DFT results

Task: estimate the HSE06+D3 result for InGaAl₄Se₆ (Cm).
Answer: volume 26 Å³ per atom

Q: What does DFT-LDA give for CTe2 (Pbcn)?
A: The hole mass (harmonic mean over directions) is 0.248 m_e.

Q: What does DFT (PBEsol) give for Zr2TiBi (Cmcm)?
A: The volume is 22 Å³ per atom.

Q: What does DFT (PBEsol) give for KMg₄PAs₂ (P4/mmm) (at 2 GPa)?
A: The volume is 23 Å³ per atom.

Q: What does DFT (PBEsol) give for RhPt₈ (I4/mmm)?
A: The elastic constant C33 is 371.0 GPa, the elastic constant C44 is 92.29 GPa, the Poisson's ratio (Hill average) is 0.376, the longitudinal speed of sound in a polycrystal is 4.369 km/s, the transverse speed of sound in a polycrystal is 1.948 km/s and the elastic Debye temperature is 266.2 K.

Q: What does BEEF-vdW give for KNiAu₃C₆N₆ (P312)?
A: The largest spin moment on one atom is 1.616 μB.

Task: estimate the SevenNet-0 (machine-learned potential) result for Fe₅GaZn₂ (P4/mmm).
Answer: shear modulus (Hill average) 49.83 GPa, Young's modulus (Hill average) 135.2 GPa, elastic constant C11 243.4 GPa, elastic constant C12 97.37 GPa, elastic constant C13 133.4 GPa and elastic constant C33 198.1 GPa

Q: What does SCAN give for MnRu2Zn (Fm-3m) (remark: not the ground state; doubtful)?
A: The formation energy is 0.0 eV per atom.